DFT results

compound, space group, system, functional, remark, result, experimental value
ordered Ge0.875Sn0.125, "P3m1, trigonal", "neutral Ge vacancy (site 3 of 7), supercell size: 32 atoms", mBJ, -, calculated E_gap (HOMO-LUMO) 0.000 eV, -
alpha-LiAlO2, -, "N at the O position, -0.75% equibiaxial strain in (0001) ∥ cubic {111}, replacing 1 in every 14", PBEsol+D3(BJ), doubtful: it includes the strain energy of another functional's geometry, substitution energy E_sub 5.70 eV, -
Ge-I(111) slab, -, "10.0 Å slab, dangling bonds saturated with H", DFT-PBE, -, E_surf with the bulk solid and H2 molecules as reference states 0.293 J m⁻², -
GaSb(100) slab, "I-4m2, tetragonal", 11.1 Å slab, DFT-PBE, -, electron work function 4.41 eV, "GaSb (F-43m): work function 4 eV (single crystal, (100) face, p-type)"
TiSn2S6, "C2/m, monoclinic", "two-dimensional crystal, 2 ML", DFT (LDA), -, CBM depth below vacuum 6.11 eV, -
SnPtS2Se2, P2/m, -, rev-vdW-DF2, doubtful: the gap is so narrow that the bands may be inverted, conduction-band effective mass 0.26 m_0, -
LiBeAs, -, "film, in (100) orientation,, roughly 9 angstroms thick, using the ordered phase's crystallographic axes", HSE06@PBE, -, calculated bandgap 1.70 eV, -
MgCr2O4, I41/amd, "Ag substituting for Mg, 1 in 4", DFT-PBEsol, -, lattice parameter a 5.935 Å; lattice parameter c 8.270 Å; average nearest-neighbor distance at the 4-coordinate dopant site 2.133 Å; ΔV_atom/V_atom 2.256 %, -
ordered BiSbSe0.5Te2.5, "Cm, monoclinic", -, DFT-PBE, doubtful: it includes the strain energy of another functional's geometry, formation energy -0.16 eV atom⁻¹, -
HfTi2Si3C6, "P31m, trigonal", "neutral Ti vacancy, 36-atom supercell, referenced to the pure elements", DFT-PBE, -, formation enthalpy 7.31 eV, -
BaCaTi2O6, P4mm, "neutral Ti vacancy (5-fold site), 30-atom cell", r2SCAN+rVV10, "doubtful: the moment doesn't fit the electron count, so bands are partly filled on this k-mesh", total spin moment ms of the cell 3.875 Bohr magnetons; maximum spin magnetic moment on a single atom 0.952 Bohr magnetons, -
Ca2Sc2CP2, "P-6m2, hexagonal", -, DFT-PBEsol, -, electronic DOS in a window of about ±0.4 eV centered on the Fermi energy 0.253 states/eV per atom, -
LiMnVO4, "Cmcm, orthorhombic", -, MS2, not the ground state, maximum spin magnetic moment on a single atom 4.417 Bohr magnetons, -
WSeTe, R3m, "sheet, 1 layer", PBE+rVV10L, doubtful: it includes the strain energy of another functional's geometry, formation energy -0.20 eV atom⁻¹, -
ordered Hf0.5Zr0.5O2, "P212121, orthorhombic", -, SevenNet-l3i5 (machine-learned potential), -, cell volume per atom 12.0 Å³ per atom, -
wurtzite CdSe(10-10) slab, "P63mc, hexagonal", 7.5 Å slab, HSE06@PBE, -, calculated lowest direct bandgap 2.129 eV, bulk CdSe (P63mc): band gap 1.74 eV (300 K)
B4 MgO(11-20) slab, -, 9.9 Å slab, HSE06@PBE, -, calculated bandgap 4.74 eV, bulk MgO (Fm-3m): band gap 7.8 eV (direct)
ordered GaSe0.25S0.75, "Cm, monoclinic", "two-dimensional crystal, 3 ML", r2SCAN+rVV10, -, calculated bandgap 2.10 eV, -
phi-AgIn2, I4/mcm, "neutral N interstitial, 24-atom cell, Ag-rich", PET-OMat-S (machine-learned potential), -, formation enthalpy 1.36 eV, -
CaMgS2(10-10) slab, "R-3m, rhombohedral", 5.6 Å slab, MACE-MPA-0 (machine-learned potential), -, surface energy σ 0.81 J m⁻², -
HfTi2N3, "P-3m1, trigonal", "neutral N vacancy (next to 6 Ti), 24-atom supercell, referenced to the pure elements", DFT (LDA), doubtful: it includes the strain energy of another functional's geometry, formation enthalpy 4.01 eV, -
ordered Ga0.75Al0.25Sb, "Pmm2, orthorhombic", "Te at the Sb position (next to 2 Al and 2 Ga), on 1 of 16 sublattice sites", SCAN, doubtful: it includes the strain energy of another functional's geometry, substitution energy E_sub 0.40 eV, -
ordered SnS1.5Se0.5, "Cm, monoclinic", "two-dimensional crystal, 2 ML", PBE+D3(BJ), doubtful, CBM depth below vacuum 5.12 eV, -
PtSTe, "P3m1, trigonal", "Sb at the Te position, on 1 of 9 sublattice sites", PET-MAD-S 1.6 (machine-learned potential), doubtful: it relaxed to a cell whose proportions differ from the given one's by over 8%, substitution energy E_sub -0.13 eV, -
SrHfRu2Si2, "P4mm, tetragonal", -, DFT-PBE, -, electronic DOS in a window of about ±0.4 eV centered on the Fermi energy 0.659 states/eV per atom, -
La3LuTe12, -, two-dimensional crystal, DFT-PBE, -, formation energy -1.01 eV atom⁻¹, -
Sr2LaIn, "Fm-3m, cubic", -, DFT-PBE, doubtful: the cell and its end members may not have kept one structure, mixing energy relative to Sr3In and La3In in the Fm-3m structure 177.8 meV/atom, -
ordered GaP0.5Sb0.25As0.25, "I-4, tetragonal", -, SevenNet-l3i5 (machine-learned potential), -, cell volume per atom 23.5 Å³ per atom, -
CsCl-type RuSi, "Pm-3m, cubic", -, DFT-PBE, -, lattice parameter a 2.935 Å; D_calc 8.480 g cm⁻³; ⟨dNN⟩ 2.542 Å; shortest nearest-neighbor distance 2.542 Å, "a = 2.909 Å (CsCl type), density 8.5 g/cm³ (β, B2)"
Fe2CoO3, -, "film, in (001) orientation,, thickness t ≈ 13 Å", DFT-PBEsol, -, magnetic moment 1.83 μB per atom, -
hcp Hf, -, "neutral N interstitial defect, supercell size: 36 atoms", DFT (r2SCAN), -, electronic DOS in a window of about ±0.4 eV centered on the Fermi energy 0.702 states/eV per atom, -
ordered In0.5Ga0.5S(100) slab, "Pmn21, orthorhombic", 7.5 Å slab, WC, -, ionization potential (IP) 5.83 eV, -